Computed values

At the r²SCAN+rVV10 level, MnS2Zn (P-4m2, #115) shows a hole conductivity effective mass (directional harmonic mean) of 1.643 m_0, a highest Gamma-point phonon wavenumber of the calculated cell of 311.2 cm-1 and a maximum local spin moment of 4.186 μ_B.
At the LDA level, GaO5SrTa (C2/c, #15) shows a hole conductivity effective mass (directional harmonic mean) of 2.496 m_0.